DFT results

Crystal  Case  Method  Remark  Shortest Ir–Ir bond [Å]  Largest bond length d(Ir–Ir) [Å]  Ir(surface)-Si(adsorbate) bond distance [Å]
clean Ir(111)  surface Ir atom (bonded to 9 Ir, and to Si of the adsorbate; 0.1 Å above the adsorbate-free surface's top heavy atom) beside reacted trisilylamine (split into H3NSi3 (on Ir) and 6 × H (on Ir)), coverage 0.98 per nm²  r²SCAN+rVV10  other products may be lower  2.65  2.79  2.31